Simulation summary

Formula; Symmetry; Theory; Volume [Å³/atom]
Be₃HgTe₂S₂; #35; MACE-MPA-0 (machine-learned potential); 21.4